Relaxed structures from a DFT study of the gas-phase ligand exchange SiCl2(CH2CH3)2 + Zn(C2H5)2 → SiCl(CH2CH3)3 + Zn(C2H5)Cl

They can include metastable forms and fragments. Learned potentials proposed many of the starting structures.

The products' complex (8 C, 2 Cl, 20 H, 1 Si and 1 Zn atoms, singlet), relaxed in ωB97X-D3(BJ):
32
pbc="F F F"
C -1.189 -2.111 2.662
H -1.523 -1.342 3.378
H -1.087 -3.056 3.218
H -1.995 -2.247 1.924
C 0.125 -1.716 1.979
H 0.476 -2.514 1.305
H 0.926 -1.572 2.727
Si 0.021 -0.155 0.977
Cl 1.259 -3.005 -1.446
Cl -1.339 -0.519 -0.606
C -0.758 1.256 1.916
H -0.868 2.117 1.235
H -1.782 0.962 2.202
C 0.06 1.644 3.156
H -0.408 2.472 3.71
H 0.16 0.797 3.855
H 1.079 1.966 2.884
Zn 0.061 -1.666 -2.616
C -0.751 -0.733 -4.127
H -0.281 -1.095 -5.057
H -1.804 -1.063 -4.174
C -0.687 0.798 -4.06
H -1.155 1.187 -3.14
H -1.209 1.269 -4.912
H 0.352 1.167 -4.077
C 1.651 0.317 0.211
H 2.329 0.563 1.049
H 2.076 -0.582 -0.263
C 1.581 1.483 -0.781
H 2.574 1.727 -1.189
H 0.922 1.251 -1.632
H 1.185 2.397 -0.309
